| formula | case | theory | remark | result |
|---|---|---|---|---|
| a-SiCN:H with 39 at.% H (modeled as Si36N22C28H54) | reaction Si-C + HF → Si-F + H-C of one molecule with one Si-C bond, at one 1.92 Å bond picked for a low transition state, with the attacked Si bonded to 2 N and 2 C, and the leaving C to 1 H and 3 Si at angles of 93°, 102° and 146° to the bond, before the molecule comes | r2SCAN+rVV10 | the glass is a bond-switching model | net charge on the attacked Si by Bader partitioning 2.87 e; AIM charge on the departing carbon atom -2.11 e |
| (0001)-oriented 4H-SiC in which every outermost silicon atom carries one fluorine atom | etch step (*C)3SiF + HF(g) → (*C)2SiF2 + *CH (HF breaking the Si-C back bond), 0.98 nm² slab model | HSE06-D3(BJ)//r2SCAN+rVV10 | on the hexagonally stacked one of this polytype's two terraces | calculated band gap of the thin slab before the reaction step, including surface states 3.38 eV; vacuum-aligned HOMO level of the starting slab -9.10 eV; pre-reaction lowest unoccupied energy level of the slab with respect to vacuum -5.72 eV; calculated thin-slab energy gap at the reaction saddle point, taking surface states into account 3.35 eV; calculated electronic gap of the thin slab model with surface-bound products, counting surface states 3.33 eV |
| the gas-phase dissociative electron attachment e⁻ + HfHCl3 → HfHCl2⁻ + Cl | - | ωB97M-V//ωB97X-D3(BJ) | not checked against measurements | thermodynamic threshold energy at 0 K 4.36 eV |
| CpH adsorbed on bare CoSi2(111), ending in a Si-Co-Si trilayer | coverage 0.91 per nm², intact | vdW-DF2 | not checked against measurements; the slab relaxes otherwise than in r2SCAN+rVV10; may include a relaxation of the slab itself | adsorption energy (negative if bound) -0.46 eV |
| inward transport of hydrogen atoms at the (100)-oriented copper surface | 1.7 H atoms/nm², from the lowest-energy site within 2.15 Å below the surface to the lowest-energy site at a depth of 2.15–4.3 Å | BEEF-vdW on rescaled rev-vdW-DF2 geometries | - | overall activation energy (no ZPE) 0.20 eV |
| electron-impact ion-pair formation from gas-phase CrO3 giving CrO2⁺ and O⁻ | - | ωB97M-V//ωB97X-D3(BJ) | not checked against measurements; unsure, as CCSD(T) disagrees | thermodynamic threshold energy at 0 K 12.30 eV |
| the aqueous cleavage of the Si-O bond of Si(OH)3-OSi(OH)3 (a cluster model of SiO2) by F⁻ | 4 further explicit waters, etchant at 1 mol/L, associative path | r2SCAN-D4/SMD//B3LYP-D4 | this method missed its lab check | Gibbs free energy barrier at 25 °C (largest rise from the reactants or any preceding minimum) 58.2 kJ/mol; log10 of the per-bond transition state theory rate in s⁻¹ at 25 °C in 1 M etchant 2.6 |
| cation-codoped polar orthorhombic HfO2 containing Al (6.25% of cation sites) and Nb (6.25% of cation sites) | zero stress, one Hf28Al2Nb2O64 SQS supercell, coherent switching path through the t-phase | HSE06 on r2SCAN+rVV10 geometries | the tetragonal structure is distorted | calculated energy band gap (at the transition state) 4.80 eV |